Calculated properties

| Formula | Space group | System | Functional | Remark | Energy per atom referenced to the P-6m2-ordered phase with 0% unlike pairs [meV/atom] |
|---|---|---|---|---|---|
| 2H-WSSe | - | - | optB88-vdW | doubtful: it includes the strain energy of another functional's geometry | -3.815 |
| WSeTe | P-3m1, trigonal | P-3m1 ordering, 14% unlike pairs | MACE-MPA-0 (machine-learned potential) | doubtful: it includes the strain energy of another functional's geometry | -8.865 |
| GeSiC₂ | P-6m2, hexagonal | P-6m2 ordering, 50% unlike pairs | PET-OMat-S (machine-learned potential) | doubtful: it includes the strain energy of another functional's geometry | -18.92 |
| MoSeTe | P3m1, trigonal | - | PBE+D3(BJ) | - | -0.270 |